crystal	case	functional	remark	result
slab model of the orthorhombic Pca21 Hf0.5Zr0.5O2 (011) surface (free-standing, 10 cation layers)	polar axis along c, alternating Hf and Zr planes, clean surfaces	r2SCAN+rVV10	not checked against measurements; it may have no barrier to the lower form; only metastable	mean bond length in cation layer 7 (counted from the polarization's positive face) 2.125 Å; mean bond length in cation layer 8 (counted from the polarization's positive face) 2.126 Å; mean bond length in cation layer 9 (counted from the polarization's positive face) 2.132 Å; mean bond length in cation layer 10 (counted from the polarization's positive face) 2.082 Å
reaction Ni(Cp)* → Ni* + (Cp)* on Al/Ni-terminated NiAl(110)	-	r2SCAN+rVV10//rev-vdW-DF2	the same calculation in rev-vdW-DF2 missed its lab check	activation barrier from the adsorbed reactant 1.93 eV
the gas-phase dissociative electron attachment e⁻ + Htriaz → triaz⁻ + H	parent molecule: 1,3-diisopropyltriazene, triaz: the neutral radical of the 1,3-diisopropyltriazenido ligand	B2GP-PLYP-D3(BJ)//ωB97X-D3(BJ)	not checked against measurements	thermochemical threshold energy at 0 K 1.94 eV
clean copper (111) surface	reaction Ru(dmbd)(CO)3 → Ru(dmbd)(CO)2* + CO* (Ru(dmbd)(CO)3 = tricarbonyl(2,3-dimethylbutadiene)ruthenium) at a full inhibitor layer of 3-hexyne (bound by hexyne → C6H9* + ½ H2; 2.7 per nm²), less one molecule per cell,, supercell area 1.48 nm², p_gas = 10 Pa	transition-state theory on r2SCAN+rVV10	not checked against measurements; from a constrained structure, not a true saddle; the inhibitors move aside, over an unknown barrier; the product can fall back, so it assumes a further step that takes 1 s; the top may be a constrained point on the way into the layer; with estimated vibrations	log10 of the net rate per site in s⁻¹, ignoring competing reactions (150 °C) -6.8; log10 of the net rate per site in s⁻¹, ignoring competing reactions (250 °C) -8.7; log10 of the net rate per site in s⁻¹, ignoring competing reactions (350 °C) -9.9
bare TiN(100)	reaction [C5H7O2]* + RuCp2 → C5H5* + [C5H7O2]Ru(C5H5)* (RuCp2 = bis(cyclopentadienyl)ruthenium) at a full inhibitor layer of acetylacetone (enol) (bound by Hacac → C5H7O2* + ½ H2; 3.4 per nm²), less one molecule per cell,, 1.78 nm² cell	r2SCAN+rVV10	not checked against measurements; from a constrained structure, not a true saddle	transition-state energy (relative to the separated reactants) 4.53 eV; activation barrier (from the adsorbed state) 5.10 eV
gas-phase ligand-exchange reaction In(CH3)3 + AlH(CH3)2 → InH(CH3)2 + Al(CH3)3	-	r2SCAN-D4//ωB97X-D3(BJ)	not checked against measurements	reaction enthalpy at 298 K -27.1 kJ/mol
V_O defect in amorphous In-Ga-Zn oxide, In/Ga/Zn = 1/3/2	structure 8, 168 atoms per cell	DD-PBE0 + transition-state theory with r2SCAN prefactors	a learned potential made the glass; not checked against measurements	log10 of the defect's diffusivity in cm²/s (at 100 °C, Fermi level at the conduction band minimum, with trapping at charge 0) -32.9; log10 of the defect's diffusivity in cm²/s (at 200 °C, Fermi level at the conduction band minimum, with trapping at charge 0) -26.0; log10 of the defect's diffusivity in cm²/s (at 300 °C, Fermi level at the conduction band minimum, with trapping at charge 0) -21.5; log10 of the defect's diffusivity in cm²/s (at 400 °C, Fermi level at the conduction band minimum, with trapping at charge 0) -18.4
pair of identically oriented InSe monolayers undergoing interlayer slip from AbbA BccB to AbbA CaaC stacking	0.5 GPa out-of-plane compression, bottom-to-top site notation, anions capitalized	LDA	not checked against measurements	energy of a shear domain wall (Frenkel-Kontorova model) 0.784 eV/nm; energy of a tensile domain wall (Frenkel-Kontorova model) 1.313 eV/nm; width of a tensile domain wall (Frenkel-Kontorova model) 4.78 nm
Si	Li interstitial, charge +1, atom: Si with 4 Si at 2.34 to 2.40 Å and 1 Li at 2.44 Å, 2.4 Å from the defect	r2SCAN ΔSCF	such values missed their lab check; one k-point can split like atoms by about 0.3 eV; the frozen core may make Si's shifts 10 to 20% too large	core-level Si 2p binding-energy shift (relative to the perfect crystal) 0.50 eV; initial-state part of the Si 2p shift (relative to the perfect crystal) 0.53 eV; final-state (screening) part of the Si 2p shift (relative to the perfect crystal) -0.03 eV
silanol-terminated SiO2 (α-cristobalite, (101) face) with 4.9 single ≡Si–OH sites per nm²	N atom (in C10H29N4Ta; bonded to 2 C and Ta) of reacted Ta(NtBu)(NMe2)3 (turned into C10H29N4Ta (with H2 from the slab, on O)), 0.61 nm⁻² coverage	HSE06 ΔSCF on r2SCAN+rVV10 geometries	not checked against measurements; other products may be lower	core-level N 1s binding-energy shift (relative to N bonded to 2 C and Ta in gaseous Ta(NtBu)(NMe2)3) 0.82 eV
a-InGaZnO (In:Ga:Zn = 2:1:1)	O atom (bonded to 1 In, 1 Ga and 1 Zn; 2.75 Å from the defect) at an O vacancy holding two H (charge 0; as two H on metals; the missing O was bonded to 4 In; nearest metals In at 1.9 Å, In at 2.4 Å, In at 2.6 Å, In at 3.5 Å and In at 3.6 Å)	r2SCAN	not checked against measurements; a learned potential made the glass; includes a lasting rearrangement of the glass; with the core hole its sign may differ	initial-state O 1s binding-energy shift (relative to its element's mean in the defect-free film) -0.07 eV; initial-state O 1s binding-energy shift (relative to the same atom without the defect) 0.17 eV
CsCl-type RuAl Σ3 (111)[1-10] symmetric tilt boundary with Ru replacing Al	solute coverage of 1.62 nm⁻²	LAK + Landauer transport	the same calculation in r2SCAN missed its lab check on pure metals' clean boundaries; may not be converged	specific resistance added to the clean boundary's -0.1 fΩ m²; specific resistance 1.43 fΩ m²; mean electron reflection probability 66.5 %; Landauer conductance per area 0.4648 ×10¹⁵ S/m²